Calculated properties

[PBEsol] Mg-La-Ag compound Mg3La4Ag (P4/mmm), indium dopant on a silver site (InAg), 1 in 4: density of states within about 0.4 eV of the Fermi level = 1.034 states/eV per atom
[HSE06] Nb5Cu4Si4 (niobium copper silicide) (I4/m): density of states within about 0.4 eV of the Fermi level = 0.249 states/eV per atom